PBEsol run on LuCuO2 (space group P63/mmc) finished: elastic constant C13 = 103.1 GPa, elastic constant C33 = 320.2 GPa, elastic constant C44 = 14.45 GPa, ν_VRH = 0.372
r2SCAN+D3(BJ) run on Ba2Sr3CaO6 (space group C2/m) finished: low-frequency dielectric constant = 41.9
r²SCAN run on palladinite (PdO), +1% uniaxial strain along [001] finished: computed E_gap = 0.00 eV [experiment: unstrained PdO (P42/mmc): band gap 1.0 eV]
revTPSS run on PdV (space group #123) finished: near-Fermi-level density of states (DOS, window half-width ≈ 0.2 eV) = 0.910 states/eV per atom, average Fermi velocity = 3.953 10⁵ m/s
r²SCAN run on Lu2N (space group R-3m), on the lattice of Sc2N finished: ⟨dNN⟩ = 2.264 Å, average distance from the Lu site to its 3 nearest neighbors = 2.264 Å
LDA run on CClN (space group #59), at 6 GPa finished: lowest optical-branch frequency at the BZ center (negative for an imaginary mode) = 119.5 cm-1
r²SCAN run on MgCaTe2 (space group #166) finished: me* = 0.35 m_0
PBEsol run on VRbOBr4 (space group #5) finished: lattice parameter a = 12.27 Å, unit-cell parameter c = 7.280 Å, density ρ = 3.946 g/cc, ⟨dNN⟩ = 2.328 Å, angle between the a and c axes of the conventional cell = 108.7 deg, average nearest-neighbor distance for bromine atoms = 2.425 Å
MACE-MPA-0+D3(BJ) (machine-learned potential) run on ZrS3 (space group #11), +2.25% uniaxial strain along [100] finished: E_strained − E_unstrained = 3.398 meV per atom, uniaxial tensile stress (negative in compression) = 2.257 GPa
PBEsol run on ordered CdSe0.5Te0.5 (space group #160) finished: cell volume per atom = 31.2 Å³/atom
HSE06 run on Zr2Cd (space group P63/mmc) finished: computed E_gap = 0.00 eV
HSE06 run on ScBS3 (space group #12) finished: computed lowest direct bandgap = 2.333 eV
MACE-MPA-0 (machine-learned potential) run on MgK2RbCsAs2 (space group #160) (remark: without LO-TO splitting) finished: ω_max(Γ) = 370 cm-1
r²SCAN run on Al2AuZr (space group #123) finished: cell volume per atom = 17.4 Å³/atom
HSE06 run on ordered Ba0.5Sr0.5Mg2Cu2 (space group #65) finished: formation energy per atom = -0.05 eV/atom
PET-OMAD-S (machine-learned potential) run on SnAg5 (space group #155), +3.6% biaxial strain in the (10-10) plane finished: cell volume per atom = 18.2 Å³/atom